Calculated properties

[DFT-HSE06] MgTe [Fm-3m], at 0.5 GPa: calculated band gap = 1.05 eV [measured: MgTe (phase not stated) at ambient pressure: band gap 3.6 eV]
[M06-SX] diphosphorus trisulfide [P-1, no. 2]: calculated band gap = 3.02 eV
[BEEF-vdW] Hf2Pd3Ag [P4mm, no. 99], +1% uniaxial strain along [001], other dimensions held: calculated band gap = 0.00 eV
[DFT-PBEsol] Ti6Ga2C [P-62m]: calculated band gap = 0.00 eV
[DFT-HSE06] Ag2TiSe3 [Imm2]: calculated band gap = 1.64 eV
[DFT-PBEsol] CsRbCd2As2 [P4mm]: calculated band gap = 0.22 eV
[DD-r2SCANH] delafossite YCuO2 [R-3m]: calculated band gap = 4.57 eV [measured: YCuO2 (phase not stated): optical gap 3.5 eV]
[TASK] ordered Mg0.25Cd0.25Zn0.5O [R3m, no. 160]: calculated band gap = 1.76 eV
[DFT-HSE06] yttrium pyrogermanate [C2/m, no. 12]: calculated band gap = 5.90 eV
[PBE0] Sc3In2Al2N7 [R-3m, no. 166]: calculated band gap = 2.47 eV
[evGW@r2SCAN] Al4NP2As [P-4m2]: calculated band gap = 2.06 eV
[DFT-HSE06] Hf3Mn2Pd [P4/mmm]: calculated band gap = 0.00 eV
[DFT-PBEsol] In3Ga2Al2As7 [I-4m2, no. 119]: calculated band gap = 0.29 eV
[DFT-r2SCAN] cadmium sulfide [R3m, no. 160]: calculated band gap = 1.61 eV [measured: CdS (P63mc): band gap 2.4 eV (bulk)]
[sX-LDA] Sr4GeTe5 [I4/mmm, no. 139], on the lattice of Sr4SnTe5: calculated band gap = 1.39 eV
[DD-RSH-CAM+SOC] indium oxide [C2/m, no. 12]: calculated band gap = 3.60 eV [measured: In2O3 (Ia-3): band gap 2.6 eV]